an O vacancy with added H and F near the interface of SiO2 on the polar faces of 4H-SiC, 0.9 Å into the amorphous SiO2 from interface 1, the Si face, (0001), of 4H-SiC against SiO2 by r2SCAN meta-GGA (remark: one site in one model; its depth differs with its charge; not checked against measurements) -> binding energy (positive if bound) relative to a free H atom and a free F atom (charge 0 before and after) 7.07 eV, binding energy (positive if bound) relative to a free H atom and a free F atom (Fermi level at mid-gap of 4H-SiC) 7.07 eV, binding energy (positive if bound) relative to a free H atom and a free F atom (Fermi level at the CBM of 4H-SiC) 7.07 eV